Calculated properties

Compound, Symmetry, System, Theory, Remark, Surface energy γ [J m-2]
Ta4W5Mo(110), P4/mmm, film 6.8 angstroms in thickness, EAM (force field), -, 2.2
NiAs-type aluminum phosphide(10-10), P63/mmc, film 18.6 angstroms in thickness, DFT (PBEsol), -, 1.2
Nb5W2(100), I4/mmm, film 4.8 angstroms in thickness, DFT (PBEsol), -, 3.0
Sr6GeN2(010), C2/m, film 5.3 angstroms in thickness, PET-OMAD-S (machine-learned potential), -, 0.2
ScRhGe, Pnma, "(010) surface, 4.1 Å film", PET-OMat-S (machine-learned potential), -, 1.5
barite (barium sulfate), -, "(001) surface, film 7.1 angstroms in thickness", SevenNet-0+D3(BJ) (machine-learned potential), -, 0.5
BaGa(100), I4/mmm, film 11.0 angstroms in thickness, DFT-LDA, doubtful: it includes the strain energy of another functional's geometry, 0.8
CaCu2Si(10-10), P63/mmc, film 10.5 angstroms in thickness, WC, doubtful: it includes the strain energy of another functional's geometry, 1.7
Hf2TaC2N(11-20), P3m1, film 8.0 angstroms in thickness, HSE12s, doubtful: it includes the strain energy of another functional's geometry, 3.5
Sc2Si3(100), Fdd2, film 9.0 angstroms in thickness, N12-SX, doubtful: it includes the strain energy of another functional's geometry, 1.5
Na2ZrTeO6(11-20), R-3, film 11.1 angstroms in thickness, hybrid DFT (HSE06), -, 1.3
BaCoNiP2(100), I-4m2, film 7.6 angstroms in thickness, rMS-RPBEl, doubtful: it includes the strain energy of another functional's geometry, 0.7